Simulation summary

[TPSS] Pb2ZrNbO6 (space group P4/mmm), +1% uniaxial strain parallel to [001]: calculated E_gap = 0.0 eV